m-hafnium oxide, Se(O) center, O site, CN = 3 (Hf), d_avg = 2.08 Å, M = 0 μB (q = +6), 1 μB (q = +5), metastable at q = +5 by r²SCAN (remark: it has rearranged away from the named sites; one charge is never the lowest (negative U); an unsure charge correction; this method missed its lab check) → charge-state transition level (+6/+5) referenced to the VBM 0.86 eV, charge-state transition level (+6/+5) under the CBM 3.73 eV